r²SCAN run on scheelite-type CaMoO4 in I4_1/a finished: electronic dielectric permittivity εel (r2SCAN meta-GGA) = 3.75
r²SCAN run on WSeS in P-3m1 finished: electronic dielectric permittivity εel (r2SCAN meta-GGA) = 11.23